Ac₂Hg₂Sn₃ (C2/m, no. 12) / r2SCAN / shear modulus 27 GPa / Young's modulus 70 GPa